Calculated properties

formula	theory	shortest bond from adsorbate C to surface Mo [Å]	shortest bond from adsorbate O to surface Mo [Å]	C-H bond length within the adsorbate [Å]	C-C bond length within the adsorbate [Å]	C-O bond length within the adsorbate [Å]
CH2C(O)O adsorbed on Mo(111)	rev-vdW-DF2	2.34	2.04	1.10	1.46	1.32